Calculated properties

With PBE0-D3(BJ)//ωB97X-D3(BJ), we obtain for the gas-phase dissociative ionization e⁻ + Hf(SiMe3)(OMe)3 → Hf(OMe)3 + SiMe3⁺ + 2 e⁻ (remark: not checked against measurements) a thermochemical threshold energy at 0 K of 8.95 eV. With HSE06 ΔSCF on r2SCAN geometries, we obtain for an O atom (of a hydroxyl; neighbours Zn at 2.12 Å (which has 4 O), In at 2.20 Å (5 O), In at 2.27 Å (4 O); H at 0.985 Å; 0.99 Å from the defect) at interstitial H (charge -1; as a hydroxyl; nearest metals In at 2.5 Å, Zn at 2.7 Å, In at 2.7 Å, In at 2.8 Å and Zn at 3.1 Å) in amorphous mixed oxide of indium, gallium and zinc in the atomic proportions 3:1:1 (remark: a learned potential made the glass; it may ionize in a larger cell; metals trap two of the electrons, and in HSE06 such forms are almost never as stable as charge +1; without the cell's charged background, about 0.2 eV higher per unit of positive charge) a core-level O 1s binding-energy shift (relative to its element's mean in the defect-free film) of 1.25 eV. Calculations on a Mo atom (bonded to 1 O at 2.16 Å and 8 Mo at 2.56 to 3.14 Å; in the electrode's outer plane) in a stack of metal-insulator-metal stack (amorphous SiO₂, Mo(110) electrodes, O excess of 1.8 atoms/nm²) with r2SCAN ΔSCF (remark: atoms' shifts narrowly missed their lab check; one small model of the interface; the stack has a lower, rebuilt form) yield a core-level Mo 3d5/2 binding energy (from the Fermi level, calibrated to one measured line) of 227.90 eV and a core-level Mo 3d binding-energy shift (relative to the mean line inside the electrode) of -0.17 eV. With ωB97M-V//ωB97X-D3(BJ), we obtain for gaseous SnH(NMe2) (name: (dimethylamido)hydridotin) (remark: not checked against measurements) a vertical ionization energy of 8.46 eV, an adiabatic ionization energy of 7.72 eV, a vertical electron affinity of 0.40 eV, an adiabatic electron affinity of 0.60 eV and an anion vertical detachment energy of 0.78 eV. Calculations on Er-substituted polar orthorhombic ZrO₂ with Er on 6.25% of cation sites and 1.56% of the O sites vacant to compensate it ((111) epitaxial film, -2% biaxial strain, alloy modeled by one Zr₃₀Er₂O₆₃ SQS) with r2SCAN+rVV10 yield a mean Born effective charge of Er of 3.95 e, a mean Born effective charge of Zr of 5.34 e and a mean Born effective charge of O of -2.67 e. With optB88-vdW//rev-vdW-DF2, we obtain for CH₂N_ads → HCN_ads + H_ads on silicon-terminated TiSi₂(111) with the C54 structure (remark: the same calculation in rev-vdW-DF2 missed its lab check) an activation barrier from the adsorbed reactant of 0.54 eV. With RPBE ΔSCF on r2SCAN+rVV10 geometries, we obtain for an N atom (in C6H18N3Si; bonded to 2 C and Si, and to Rh of the surface; one of 2 alike) of reacted SiH(NMe2)3 (split into C6H18N3Si (on Rh) and H (on Rh)) on clean Rh(111) (adsorption density 1.01 nm⁻²) (remark: not checked against measurements; other products may be lower) a core-level N 1s binding-energy shift (relative to N bonded to 2 C and Si in gaseous SiH(NMe2)3, after adding the adsorbate-free surface's work function) of 0.25 eV. Calculations on the etch reaction AlF3(s) + 3 Hhfac(g) → Al(hfac)3(g) + 3 HF(g) of periodic bulk crystal of AlF₃ (R-3c) with ωB97M-V//r2SCAN+rVV10 (remark: only r2SCAN+rVV10 has a lab check's verdict) yield an overall reaction energy per atom removed of 1.67 eV. Calculations on a vacancy of Si next to interstitial F in diamond cubic Si (Fd-3m) (charge 0, spin 1/2, about Cs symmetry, nucleus: Si with 4 Si at 2.35 to 2.36 Å, 3.74 Å from the atom with the most spin, mean of 2 alike) with DD-PBE0 on HSE06 geometries (remark: the isotropic part lacks core polarization) yield an isotropic ²⁹Si hyperfine coupling a of -30.2 MHz and an axial ²⁹Si hyperfine coupling b (A∥ = a + 2b) of -3.68 MHz. Calculations on the gas-phase formation of Al(SiH₃)(CH₃)₂ and HCl from Al(CH₃)₂Cl and SiH₄ by silylation with ωB97X-D3(BJ) yield a Al-Si distance (new bond in the first product) of 2.45 Å, a Al-Si Mayer bond order (new bond in the first product) of 0.90, a Hirshfeld charge on the Al in the first product of 0.51 e, a H-Cl distance (new bond in the second product) of 1.28 Å and a H-Cl Mayer bond order (new bond in the second product) of 0.99. With transition-state theory on r2SCAN+rVV10, we obtain for the reaction MoO2Cl2 → MoO2Cl* + Cl* at a full inhibitor layer of ethanol (bound by EtOH → C2H5O* + ½ H2; 5.9 per nm²), less one molecule per cell, on clean Mo(110) (at a gas pressure of 10 Pa, in a 1.54 nm² simulation cell) (remark: not checked against measurements; an unconfirmed saddle; the reference layer relaxed to a lower form; with estimated vibrations) a Arrhenius activation energy of the reaction from the adsorbed state (400 °C) of 0.07 eV, a log10 of the prefactor of the reaction from the adsorbed state in s⁻¹ (400 °C) of 13.2, a log10 of the rate constant of the reaction from the adsorbed state in s⁻¹ (400 °C) of 12.7, a log10 of the reverse rate constant in s⁻¹ (400 °C) of 12.1 and a log10 of the forward rate per site in s⁻¹, ignoring the reverse reaction (400 °C) of 4.2. With r2SCAN on r2SCAN+rVV10 geometries, we obtain for a surface Ru atom (bonded to H, 6 Al and 4 Ru; level with the adsorbate-free surface's top heavy atom; one of 2 alike) beside intact adsorbed HNEt2 on bare, unpassivated (110) RuAl (adsorption density 1.00 nm⁻²) a Bader charge of Ru (ground state) of -1.75 e and a Bader charge of Ru (with the core hole, counting its charge) of -1.58 e.